DFT results

| compound | space group | theory | mean atomic volume [Å3/atom] |
|---|---|---|---|
| NaAlP8 | P-1 | r2SCAN+rVV10 | 19.4 |
| KLi3TiO4 | #42 | r2SCANh | 12.1 |